Task: estimate the PBEsol on HSE06 geometries result for the Mg_Hf-S_O complex in baddeleyite-type HfO2 (charge -1, spin 1/2, on the O site with 3 Hf at a mean 2.08 Å, about C1 symmetry, nucleus: S with 1 O at 2.31 Å, 1 Mg at 2.36 Å and 3 Hf at 2.47 to 2.88 Å, part of the defect and with the most spin) (remark: this charge is never the stable one; the isotropic part lacks core polarization).
Answer: isotropic component of the sulfur-33 hyperfine interaction 59.4 MHz and anisotropic ³³S hyperfine parameter b (A∥ = a + 2b) 46.4 MHz